Calculated properties

[HISS] Ta3Nb4Mn [P4/mmm], (110) surface, 6.8 Å film: theoretical band gap = 0.00 eV
[HSE12s] Sc4GaC2Bi [P-6m2], neutral Bi vacancy, 32-atom cell: density of states within about 0.4 eV of the Fermi level = 0.272 states/eV per atom
[SOGGA] Rh1 Si2 [No. 64], neutral vacancy on the Si sublattice (4-fold site), 48-atom supercell: density of states within about 0.4 eV of the Fermi level = 0.356 states/eV per atom
[GGA-PBEsol] Ba1 Ni2 O8 P2 [No. 148]: formation energy = -2.06 eV/atom
[HSE] Hf3 Ni4 Si4 [No. 71]: density of states within about 0.4 eV of the Fermi level = 0.246 states/eV per atom
[HSE12] Cu1 In1 Sn1 [No. 131], (101)-oriented surface, 3.6 Å thick film: density of states within about 0.2 eV of the Fermi level = 0.379 states/eV per atom
[HSE] K1 Na1 Rb1 Sb1 [No. 216], (110)-oriented surface, 8.6 Å thick film: theoretical band gap = 0.67 eV
[GGA-PBEsol] Cs2GeF2Br3Cl [Fmm2] (remark: doubtful): hole mass (harmonic mean over directions) = 1.023 m_e
[r²SCAN] Cd1 Na1 S3 Sb1 [No. 15]: theoretical widest gap near the Fermi level = 1.985 eV, theoretical gap between filled and empty levels = 1.985 eV
[LDA] HfZrZn4 [F-43m], Y substituting for Hf, 1 in 4: substitution energy = -0.09 eV
[SCAN+rVV10] Mg5 S4 Se2 Sr1 [No. 5] (remark: doubtful: it includes the strain energy of another functional's geometry): formation energy = -1.71 eV/atom
[N12] Ga8 Ni6 Zn1 [No. 148], (10-11)-oriented surface, 11.1 Å thick film: density of states within about 0.2 eV of the Fermi level = 0.436 states/eV per atom
[GGA-PBEsol] Cu3 Sn1 [No. 194], Ir-on-Cu substitution, 1 out of 18: density of states within about 0.4 eV of the Fermi level = 0.313 states/eV per atom
[HSE12s] Au4 Pd1 Sc1 [No. 12], (010)-oriented surface, 17.3 Å thick film (remark: doubtful: it includes the strain energy of another functional's geometry): surface energy = 1.15 J/m2
[r²SCAN] ordered W0.5Mo0.5GeSi [No. 123]: formation energy = -0.17 eV/atom
[mBEEF] Bi1 Hf1 Te1 [No. 166], 2D sheet, 4-layer stack: density of states within about 0.2 eV of the Fermi level = 0.449 states/eV per atom
[WC] ferroelectric LiNbO3 [R3c], H substituting for Li, 1 in 14 (remark: doubtful: it includes the strain energy of another functional's geometry): substitution energy = 2.41 eV
[HSE12s] BaPtMnGa [Cm]: net magnetic moment = 1.07 μB/atom
[r²SCAN] Au5 Cu3 [No. 38]: formation energy = -0.02 eV/atom
[rVV10] ruthenium(III) iodide [No. 162], 2D sheet, 1-layer slab: largest spin moment on one atom = 0.680 μB
[HSE] MnGeO3 [C2/c] (remark: not the ground state): theoretical band gap = 2.39 eV
[r2SCAN+D3(BJ)] Hf2TaS3Te3, sheet: density of states within about 0.4 eV of the Fermi level = 0.397 states/eV per atom
[GGA-PBEsol] Sn1 Ta1 Ti1 [No. 139]: formation energy = -0.25 eV/atom
[HSE] Sr2CaIr [Pnma], (010) surface, 14.5 Å film: theoretical band gap = 0.00 eV